Simulation summary

Q: What does rev-vdW-DF2 give for Sc-for-W substitution in a freestanding 2H-phase WS2 monolayer (remark: a further charge may be stable)?
A: The preferred charge state when the Fermi level lies at the middle of the band gap is -1 e.

Task: estimate the HSE06 hybrid DFT result for Hf-site Sn in free-standing 1T-HfSe2 single layer (remark: a charge is only barely stable).
Answer: preferred charge state when the Fermi level lies at the middle of the band gap 0.00 e, highest thermodynamically stable charge state 0.00 e and q_min (stable charge states) -2 e

Q: What does rev-vdW-DF2 give for an interstitial Ni atom located within the sheet of suspended monolayer GaSe?
A: The preferred charge state when the Fermi level lies at the middle of the band gap is 0.00 e.

Q: What does r2SCAN+rVV10 give for indium adatom on a free-standing trigonal-prismatic (2H) MoS2 monolayer?
A: The preferred charge state when the Fermi level lies at the middle of the band gap is 1 e.

Task: estimate the HSE06 hybrid DFT result for vanadium on W's site beside an adatom of H in free-standing monolayer 2H-WSe2.
Answer: preferred charge state when the Fermi level lies at the middle of the band gap 0.00 e, highest thermodynamically stable charge state 0.00 e and q_min (stable charge states) -1 e

Task: estimate the dielectric-dependent range-separated hybrid r2SCAN result for OH substituting for Te in freestanding monolayer 2H-MoTe2.
Answer: preferred charge state when the Fermi level lies at the middle of the band gap 1 e, highest thermodynamically stable charge state 1 e and q_min (stable charge states) -1 e

Task: estimate the r2SCAN+rVV10 result for Cr on Mo's site in free-standing monolayer 2H-MoSe2.
Answer: preferred charge state when the Fermi level lies at the middle of the band gap 0.00 e

Q: What does HSE06 hybrid DFT give for Mg on B's site in free-standing monolayer h-BN (remark: a charge is only barely stable)?
A: The preferred charge state when the Fermi level lies at the middle of the band gap is -1 e, the highest thermodynamically stable charge state is 1 e and the q_min (stable charge states) is -1 e.

Task: estimate the rev-vdW-DF2 result for an adatom of Se on the Se face on free-standing monolayer MoSSe (Janus 2H).
Answer: preferred charge state when the Fermi level lies at the middle of the band gap 0.00 e

Q: What does dielectric-dependent range-separated hybrid r2SCAN give for indium atom replacing gallium in a free-standing GaS monolayer?
A: The preferred charge state when the Fermi level lies at the middle of the band gap is 0.00 e, the highest thermodynamically stable charge state is 0.00 e and the q_min (stable charge states) is -1 e.

Q: What does r2SCAN+rVV10 give for chlorine adatom on a single layer of InSe in vacuum, with no substrate?
A: The preferred charge state when the Fermi level lies at the middle of the band gap is 1 e.

Q: What does dielectric-dependent range-separated hybrid r2SCAN give for the Sb adatom on freestanding 1L b-Sb (buckled antimonene)?
A: The preferred charge state when the Fermi level lies at the middle of the band gap is 0.00 e, the highest thermodynamically stable charge state is 1 e and the q_min (stable charge states) is -1 e.